Computed values

At the DD-PBE0 on HSE06 geometries level, H at an interstitial site complexed with F at an interstitial site in low quartz (SiO2) (charge -1, spin 1/2, about C1 symmetry, nucleus: O with 2 Si at 1.61 Å, 2.31 Å from the atom with the most spin) (remark: this charge is never the stable one) shows an isotropic ¹⁷O hyperfine coupling a of -29.9 MHz, an axial ¹⁷O hyperfine coupling b (A∥ = a + 2b) of -4.40 MHz, a quadrupole coupling eQVzz/h of ¹⁷O of -5.64 MHz and a net spin on the atom (in its Voronoi cell) of 0.025 electrons. According to ωB97M-V/SMD//B3LYP-D4, the aqueous cleavage of the Hf-O bond of Hf(OH)3-OAl(OH)2(H2O) (a cluster model of doped or mixed HfO2) by H3PO4 (3 additional explicit water molecules, 1 M etchant, pathway in which the metal first binds the incoming group) (remark: this method missed its lab check; the metal has fewer neighbors than in many solids, so may react far more easily than its film; the metal may hold too few waters; ωB97M-V's barriers on metals are below measured ones; forms with a further bridge, which can be much lower, were left out) has a Gibbs energy barrier at 25 °C (largest rise from the reactants or any minimum reached first) of 66.2 kJ/mol and a log10 of the Eyring rate per bond in s⁻¹ (25 °C, 1 mol/L of etchant) of 1.2. At the DFT-PBEsol level, the 4-formula-unit SrTiO3 perovskite supercell with 1 La substituted for Sr and 1 Al for Ti (lowest-energy config. found, stress = 0, SG P1, pseudocubic a ≤ b ≤ c) (remark: not checked against measurements; functionals disagree on whether it's polar; the cell is polar, so this may be a frozen ferroelectric's response; omits the quantum motion that keeps real SrTiO3 non-polar; includes local shifts around the defects) shows an ionic polarization from formal charges of 3.4 μC/cm². At the a collision-limit estimate on ωB97M(2)//PBE0-D3(BJ) level, the gas-phase reaction TeMe(SMe) → TeMe + SMe (remark: not checked against measurements; spin-orbit coupling is treated only roughly) shows a log10 of an upper bound on the high-pressure rate constant in s⁻¹ (200 °C) of -5.9, a log10 of an upper bound on the high-pressure rate constant in s⁻¹ (300 °C) of -1.9 and a log10 of an upper bound on the high-pressure rate constant in s⁻¹ (400 °C) of 1.0. According to hybrid DFT (HSE06), a substitutional Co impurity at the Si site in 4H-SiC (space group P6_3mc) (4H polytype, charge -2, spin 3/2, on the hexagonal site of Si, about C3v symmetry, nucleus: C with 4 Si at 1.87 to 1.90 Å, 4.77 Å from the atom with the most spin, mean of 9 alike) has an isotropic ¹³C hyperfine coupling a of 2.34 MHz, an axial ¹³C hyperfine coupling b (A∥ = a + 2b) of 0.42 MHz, a net spin on the atom (in its Voronoi cell) of 0.008 electrons, a net s spin on the atom (in its PAW sphere) of 0.001 electrons and a net p spin on the atom (in its PAW sphere) of 0.004 electrons. According to r2SCAN+rVV10, the reaction SiH4(g) → SiH3* + H* (dissociative adsorption) at neighbouring atoms of two dimers in one row (bare Ge and bare Ge) on clean Si(001)-(2×1) surface (2.36 nm² supercell) has a zero-point correction to the activation barrier (from the adsorbed state) of -0.05 eV, a zero-point correction to the transition-state energy (relative to the separated reactants) of -0.02 eV and a zero-point correction to the adsorption energy before reaction of 0.03 eV. At the ωB97M(2)//PBE0-D3(BJ) level, the gas-phase reaction Al(NEt2)3 → AlH(NEt2)2 + EtN=CHMe (remark: not checked against measurements) shows a reaction enthalpy at 298 K of 142.7 kJ/mol. At the RPBE on r2SCAN geometries level, Al dissolved in TiB2 (titanium boride) (space group P6/mmm) (chemical potentials bounded by the elemental phases or spontaneous vacancy formation, competing compounds not considered) (remark: the same calculation in r2SCAN missed its lab check; may not be converged with the cell's size; this route is in doubt) shows an equilibrium activation energy of diffusion by Ti vacancies, from its most stable site (Ti-rich) of 10.50 eV and an equilibrium activation energy of diffusion by Ti vacancies, from its most stable site (B-rich) of 7.10 eV.